* additional O atom in a-W50Si20N30, in one cell, at the highest saddle of the easiest endless path, with nearby atoms Si 1.69, Si 1.99, W 2.04, W 2.46 Å away, without zero-point energy: r2SCAN (remark: not checked against measurements; for H in metallic glasses such barriers are mostly above the measured ones; a learned potential made the glass) activation energy of permeation (per atom, from triplet O2 gas) -0.33 eV, activation energy of diffusion 2.61 eV
* additional O atom in a-TaB2, mean over cells, without zero-point energy: RPBE on rescaled r²SCAN geometries (remark: not checked against measurements; a saddle's energy may be too low, if the glass itself settled; one hop may have a higher saddle; an unconverged hop may be higher; for H in metallic glasses such barriers are mostly above the measured ones; a learned potential made the glass) activation energy of permeation (per atom, from triplet O2 gas) 0.97 eV
* additional O atom in a-Ti42C17N41, in one cell, at the highest saddle of the easiest endless path, with nearby atoms Ti 1.80, N 2.20, Ti 2.22 Å away, without zero-point energy: PBEsol on rescaled r²SCAN geometries (remark: not checked against measurements; a cell of the glass isn't fully settled; the settled glass's own saddles weren't calculated, which makes the barrier unsure; for H in metallic glasses such barriers are mostly above the measured ones; a learned potential made the glass) activation energy of permeation (per atom, from triplet O2 gas) -0.83 eV, activation energy of diffusion 2.89 eV
* additional C atom in a-Ru80P20, mean over cells, without zero-point energy: r2SCAN (remark: not checked against measurements; for H in metallic glasses such barriers are mostly above the measured ones; a learned potential made the glass) activation energy of permeation (per atom, from diamond) 1.91 eV, activation energy of diffusion 1.39 eV
* additional N atom in a-Ti35Si22N43, in one cell, at the highest saddle of the easiest endless path, with nearby atoms Si 1.74, Ti 2.12, Ti 2.19, Ti 2.26, Ti 2.46 Å away, without zero-point energy: PBEsol on rescaled r²SCAN geometries (remark: not checked against measurements; exchange with the host's own atoms wasn't searched, and may be easier; for H in metallic glasses such barriers are mostly above the measured ones; a learned potential made the glass) activation energy of permeation (per atom, from N2 gas) -0.14 eV, activation energy of diffusion 2.20 eV
* additional S atom in a-TaN, in one cell, at the highest saddle of the easiest endless path, with nearby atoms N 1.61, Ta 2.33, Ta 2.34, Ta 2.80 Å away, without zero-point energy: PBEsol on rescaled r²SCAN geometries (remark: not checked against measurements; the glass itself settled at a saddle, which makes this unsure; one hop may have a higher saddle; for H in metallic glasses such barriers are mostly above the measured ones; a learned potential made the glass) activation energy of permeation (per atom, from triplet S2 gas) 2.63 eV
* an extra B atom in amorphous W2N, in one cell, at the highest saddle of the easiest endless path, with nearby atoms W 1.99, W 2.09, W 2.16, W 2.21 Å away, without zero-point energy: PBEsol on rescaled r²SCAN geometries (remark: not checked against measurements; for H in metallic glasses such barriers are mostly above the measured ones; a learned potential made the glass) activation energy of permeation (per atom, from α-rhombohedral B) 2.04 eV
* an extra Cl atom in amorphous Mo2C, in one cell, at the highest saddle of the easiest endless path, with nearby atoms Mo 2.25, Mo 2.30, Mo 2.32, Mo 2.38, C 2.56, Mo 2.72, Mo 2.86 Å away, without zero-point energy: PBEsol on rescaled r²SCAN geometries (remark: not checked against measurements; for H in metallic glasses such barriers are mostly above the measured ones; a learned potential made the glass) activation energy of permeation (per atom, from Cl2 gas) 3.57 eV
* additional S atom in a-TiN, in one cell, at the highest saddle of the easiest endless path, with nearby atoms N 1.66, Ti 2.29, Ti 2.35, Ti 2.47, Ti 2.82 Å away, without zero-point energy: RPBE on rescaled r²SCAN geometries (remark: not checked against measurements; one hop may have a higher saddle; for H in metallic glasses such barriers are mostly above the measured ones; a learned potential made the glass) activation energy of permeation (per atom, from triplet S2 gas) 2.30 eV
* additional B atom in a-Ta4N5, in one cell, at the highest saddle of the easiest endless path, with nearby atoms N 1.43, Ta 2.16, Ta 2.28, Ta 2.52, Ta 2.64 Å away, without zero-point energy: r2SCAN (remark: not checked against measurements; for H in metallic glasses such barriers are mostly above the measured ones; a learned potential made the glass) activation energy of permeation (per atom, from α-rhombohedral B) 2.63 eV, activation energy of diffusion 3.20 eV
* additional O atom in a-Ru80P20, in one cell, at the highest saddle of the easiest endless path, with nearby atoms Ru 1.98, Ru 1.98, Ru 1.98, Ru 2.02, Ru 2.41 Å away, without zero-point energy: PBEsol on rescaled r²SCAN geometries (remark: not checked against measurements; for H in metallic glasses such barriers are mostly above the measured ones; a learned potential made the glass) activation energy of permeation (per atom, from triplet O2 gas) 0.63 eV, activation energy of diffusion 1.51 eV
* additional C atom in a-Ti35Si22N43, in one cell, at the highest saddle of the easiest endless path, with nearby atoms Si 1.77, Ti 1.94, Ti 1.98 Å away, without zero-point energy: PBEsol on rescaled r²SCAN geometries (remark: not checked against measurements; for H in metallic glasses such barriers are mostly above the measured ones; a learned potential made the glass) activation energy of permeation (per atom, from diamond) 3.11 eV